Within r²SCAN, a Ga atom (bonded to 4 O; to 5 O without the defect; 2.92 Å from the defect) at an O vacancy holding two H (charge +2; as one H on metal and a hydroxyl; the missing O was bonded to 1 In, 1 Ga and 1 Zn; nearest metals Ga at 2.0 Å, In at 2.2 Å, Zn at 2.2 Å, Ga at 3.2 Å and Ga at 3.8 Å) in a-InGaZnO (In:Ga:Zn = 1:4:1) (remark: not checked against measurements; a learned potential made the glass; without the cell's charged background, about 0.2 eV higher per unit of positive charge; with the core hole its sign may differ) is found to have an initial-state Ga 1s core-level binding energy shift relative to the Ga average in the defect-free film of 0.46 eV and an initial-state Ga 1s core-level shift (CLS) from the same atom's binding energy in the pristine structure of 0.71 eV.